DD-RSH-CAM predicts that C₆Al₂Cl₁₀N₂S₄ (space group No. 2) (at 0.5 GPa) has a calculated minimum direct band gap of 2.354 eV.

DD-RSH-CAM gives K₂CdTiO₄ (space group No. 82) (+2.25% shear strain between [001] and [110]) a calculated minimum direct band gap of 6.824 eV.

HSE06 hybrid DFT predicts that Ga₂Al₂NP₃ (space group No. 156) (+3% uniaxial strain along [0001]) has a calculated minimum direct band gap of 0.632 eV, a strain energy Es of 8.936 meV atom⁻¹ and a uniaxial stress σ (positive in tension) of 5.615 GPa.

B3LYP predicts that BaGe₃Te₄ (space group No. 6) (+1.5% biaxial strain in the (100) plane) has a calculated minimum direct band gap of 1.448 eV.

GW (G0W0 from r2SCAN) gives double perovskite Ba₂YSbO₆ a calculated minimum direct band gap of 6.223 eV and a median optical transition energy of 11.37 eV.

DFT-LDA predicts that CsY₅S₈ (space group No. 12) (-3.6% biaxial strain in the (001) plane, other dimensions held) has a calculated minimum direct band gap of 1.939 eV.

vdW-DF-cx predicts that AgNCO (space group No. 63) has a calculated minimum direct band gap of 2.132 eV.

RS-DDH gives Zn₂CdS₃ (space group No. 36) a calculated minimum direct band gap of 3.121 eV.

HSE06 hybrid DFT gives MgCdTe₂ (space group No. 8) a calculated minimum direct band gap of 2.281 eV.

PBEsol+SOC gives YbZnSbF (space group No. 129) (remark: doubtful: the gap is so narrow that the bands may be crossed or inverted; 4f levels left out) a calculated minimum direct band gap of 0.086 eV.

PBEsol0 gives CsKTeSe (space group No. 156) (+2.4% uniaxial strain along [11-20]) a calculated minimum direct band gap of 2.376 eV.

r2SCAN+D3(BJ) predicts that Bi₂Si₃Se₉ (space group No. 176) has a calculated minimum direct band gap of 1.725 eV.

HSE06 hybrid DFT gives La3Ag3Bi4 (space group I-43d) a calculated minimum direct band gap of 0.906 eV.

revTPSS gives KBeP (space group No. 194) a calculated minimum direct band gap of 1.317 eV.

MS-B86bl predicts that Na₂SnF₆ (space group No. 162) has a calculated minimum direct band gap of 5.776 eV.

HSE06 hybrid DFT gives MgGeZnSe₃ (space group No. 156) (on the lattice of MgSnZnSe3) a calculated minimum direct band gap of 1.627 eV.